Computed values

Within r2SCAN+rVV10, the reaction Hf(NMe2)4 → Hf(NMe2)3* + NMe2* (Hf(NMe2)4 = tetrakis(dimethylamido)hafnium) at a full inhibitor layer of aniline (bound by aniline → C6H6N* + H*; 1.7 per nm²), less one molecule per cell, on clean amorphous HfO2 (A = 1.19 nm² per cell) (remark: not checked against measurements; one patch of a glass that a learned potential made; other bonds change too; the reference layer relaxed to a lower form) is found to have an E(adsorbed products) − E(separated reactants) of -4.06 eV.